Calculated properties

Within r2SCAN+rVV10, ClCs3O in Pnma, No. 62 is found to have a lattice vibrational free energy at 50 K of 16 meV/atom, a lattice vibrational free energy at 100 K of 7 meV/atom, a lattice vibrational free energy at 200 K of -26 meV/atom, a lattice vibrational free energy at 298 K of -71 meV/atom, a lattice vibrational free energy at 600 K of -254 meV/atom and a lattice vibrational free energy at 1000 K of -556 meV/atom. Within DFT-r2SCAN, Ba-I is found to have a lattice vibrational free energy at 50 K of 5 meV/atom, a lattice vibrational free energy at 100 K of -9 meV/atom, a lattice vibrational free energy at 200 K of -56 meV/atom, a lattice vibrational free energy at 298 K of -114 meV/atom, a lattice vibrational free energy at 600 K of -338 meV/atom and a lattice vibrational free energy at 1000 K of -695 meV/atom.